First-principles data

HSE06 run on free-standing 2H-MoS2 monolayer with Au at the Mo site (remark: such values missed their lab check) finished: charge-state transition level (+2/+1) referenced to the VBM = -0.46 eV, charge-state transition level (+2/+1) under the CBM = 2.68 eV, position of the +2/+1 defect transition level relative to E_vac = -6.83 eV, charge-state transition level (+1/0) referenced to the VBM = 0.62 eV, charge-state transition level (+1/0) under the CBM = 1.60 eV, position of the +1/0 defect transition level relative to E_vac = -5.75 eV
DD-RSH-CAM run on baddeleyite-type HfO2, Rh-on-Hf substitution (remark: less sure for a partly filled d or f shell; the carriers may be the host's own; a charge may not be stable) finished: charge-state transition level (+3/+1) referenced to the VBM = 1.10 eV, charge-state transition level (+3/+1) under the CBM = 5.68 eV
HSE06 run on α-Si3N4, S-on-N substitution, on the 6c site with 3 Si neighbours at a mean 1.73 Å (remark: the host's gap may be too narrow; this method missed its lab check) finished: charge-state transition level (+1/−1) referenced to the VBM = 4.19 eV, charge-state transition level (+1/−1) under the CBM = 1.94 eV, charge-state transition level (−1/−3) referenced to the VBM = 5.17 eV, charge-state transition level (−1/−3) under the CBM = 0.97 eV
DD-RSH-CAM run on 4H-SiC [P6_3mc, no. 186], Co-on-Si substitution, on the 2b site with 4 C neighbours at a mean 1.89 Å (remark: less sure for a partly filled d or f shell; this method missed its lab check) finished: charge-state transition level (+1/0) referenced to the VBM = 0.69 eV, charge-state transition level (+1/0) under the CBM = 2.65 eV, charge-state transition level (0/−1) referenced to the VBM = 1.00 eV, charge-state transition level (0/−1) under the CBM = 2.34 eV, charge-state transition level (−1/−2) referenced to the VBM = 1.83 eV, charge-state transition level (−1/−2) under the CBM = 1.51 eV